Computed values

crystal & system & functional & remark & result \\
\hline
Si(100)-p(2×2) (clean, buckled dimers) & C atom (bonded to H, N and C; one of 2 alike) of intact adsorbed pyridine, coverage 0.85 per nm² & HSE06 ΔSCF on r2SCAN+rVV10 geometries & less sure, as electrons probably drifted into a level that the hole pulls down & E$_{B}$(C 1s) (adsorbate-free surface E$_{vac}$ = 0, calibrated to one experimental line) 291.09 eV \\
clean NiAl(110) surface & C atom (in a molecule with no bond to the surface; bonded to 3 H and C; one of 2 alike) of intact adsorbed Ru(EtCp)2, coverage 1.08 per nm² & PBEsol ΔSCF on r2SCAN+rVV10 geometries & its lab check passed, but had no case like this; the hole is probably overscreened in this small cell & binding energy of the C 1s photoemission line (zero at the Fermi level, calibrated using one measured line) 284.55 eV \\
bare α-Al2O3(0001) & C atom (in C3H9Si; bonded to 3 H and Si; C-Si 1.85 Å; one of 2 alike) of the adsorbed product of the step SiMe3Cl → SiMe3* + Cl*, coverage 0.73 per nm² & PBEsol ΔSCF on r2SCAN+rVV10 geometries & its lab check passed, but had no case like this; the product may have lower forms & E$_{B}$(C 1s) (adsorbate-free surface E$_{vac}$ = 0, calibrated to one experimental line) 288.44 eV \\
hydroxylated monoclinic HfO$_{2}$($\bar{1}$11) surface (2.3 terminal OH/nm², 2.3 bridging OH/nm²) & C atom (bonded to 2 H, C and I) of intact adsorbed EtI, coverage 0.76 per nm² & HSE06 ΔSCF on r2SCAN+rVV10 geometries & its lab check passed, but had no case like this & E$_{B}$(C 1s) (adsorbate-free surface E$_{vac}$ = 0, calibrated to one experimental line) 290.89 eV \\
H-covered Ru(0001) (θ = 1 ML, fcc sites) & C atom (in C6H16N, which has no bond to the surface; bonded to 3 H and C; one of 3 alike) of reacted NEt3 (turned into C6H16N (with H from the slab, with no bond to the surface)), coverage 0.99 per nm² & RPBE ΔSCF on r2SCAN+rVV10 geometries & its lab check passed, but had no case like this; other products may be lower; the hole is probably overscreened in this small cell; a charge-transfer final state, so the main line may lie higher & binding energy of the C 1s photoemission line (zero at the Fermi level, calibrated using one measured line) 286.21 eV \\
clean TiN(100) surface & C atom (bonded to 2 H, N and C) of intact adsorbed BuNH2, coverage 0.86 per nm² & PBEsol ΔSCF on r2SCAN+rVV10 geometries & its lab check passed, but had no case like this; the hole is probably overscreened in this small cell & binding energy of the C 1s photoemission line (zero at the Fermi level, calibrated using one measured line) 287.29 eV \\
OH-terminated α-cristobalite SiO$_{2}$(101) bearing 4.9 single Si–OH groups per square nanometer & C atom (in C2H2; bonded to H and C, and to Si of the surface) of reacted C2H2 (turned into C2H3O (with OH from the slab, on Si)), coverage 0.61 per nm² & PBEsol ΔSCF on r2SCAN+rVV10 geometries & its lab check passed, but had no case like this; other products may be lower & E$_{B}$(C 1s) (adsorbate-free surface E$_{vac}$ = 0, calibrated to one experimental line) 289.65 eV \\
Mo(110) with half a monolayer of O adsorbed at three-fold hollows in a (2×1) pattern & C atom (in CH3AlCl; bonded to 3 H and Al) of reacted AlMe2Cl (split into CH3AlCl (on Mo and O) and CH3 (on Mo)), coverage 0.89 per nm² & RPBE ΔSCF on r2SCAN+rVV10 geometries & its lab check passed, but had no case like this; other products may be lower; the hole is probably overscreened in this small cell & binding energy of the C 1s photoemission line (zero at the Fermi level, calibrated using one measured line) 284.18 eV \\